Computed values

DFT (r2SCAN) predicts that the (110) surface of MgGa2SnN4 [I-42m] has a surface energy per unit area of 1.87 J m⁻².
r2SCAN+rVV10 gives the (010) surface of Sc2TeS2 [Immm] a surface energy per unit area of 0.55 J m⁻².
DFT (r2SCAN) gives a (111) slab of Ga₂Rh₂Sr [Fddd] a surface energy per unit area of 1.09 J m⁻².
r2SCAN+U predicts that Rh₂TeO₆ [P4₂/mnm] has a volumetric mass density of 7.27 g/cm^3 and an energy relative to the most stable decomposition products of 4 meV atom⁻¹.